Calculated properties

* BaZrN2 (space group P4/nmm): HSE06, with r2SCAN's spin-orbit correction computed energy gap of the photodiode's absorbing layer 2.02 eV
* PbSn3Se4 (space group Pm): HSE06, with r2SCAN's spin-orbit correction computed energy gap of the photodiode's absorbing layer 0.83 eV
* TlBi3O4Br2 (space group Amm2): HSE06, with r2SCAN's spin-orbit correction computed energy gap of the photodiode's absorbing layer 2.03 eV
* Mg2SnSiP4 (space group I-4): HSE06, with r2SCAN's spin-orbit correction computed energy gap of the photodiode's absorbing layer 2.32 eV